First-principles data

With r²SCAN, we obtain for In on Hf's site next to a vacancy of O in monoclinic HfO2 (P21/c) (charge +1, on the O site with 3 Hf at 2.04 to 2.14 Å) a Bader charge of O (one atom 4.5 Å from the defect's centre) of -1.33 e, a Bader charge of O (one atom 5.1 Å from the defect's centre) of -1.33 e and a Bader charge of Hf (one atom 5.2 Å from the defect's centre) of 2.65 e.

With r²SCAN, we obtain for substitutional Pt on the Al site (Pt_Al) in corundum (Al2O3) (charge +1, atom: O with 3 Al at 1.89 to 2.06 Å and 1 Pt at 2.00 Å, 2.0 Å from the defect) a Bader charge of O (ground state) of -1.39 e and a change in the Bader charge of O (from the perfect crystal) of 0.28 e.